Compound, Symmetry, Method, Formation energy per atom [eV atom⁻¹]
Sr-Zn compound SrZn₅, P6/mmm, PET-OMat-S (machine-learned potential), -0.21